Computed values

r2SCAN shifted to the HSE06 gap run on GaO (space group Immm) finished: onset of direct absorption at 1 per μm = 3.15 eV, computed onset above band gap = 0.04 eV, onset of direct absorption at 10 per μm = 4.91 eV, direct absorption at 589 nm = 0.00 per μm, efficiency of an ideal solar cell 0.5 μm thick by direct absorption = 3.0 %
r2SCAN+rVV10 shifted to the HSE06 gap run on AcCeNa2S4 (space group P2/m) finished: onset of direct absorption at 1 per μm = 3.12 eV, computed onset above band gap = 0.06 eV, onset of direct absorption at 10 per μm = 5.38 eV, direct absorption at 589 nm = 0.00 per μm, efficiency of an ideal solar cell 0.5 μm thick by direct absorption = 2.3 %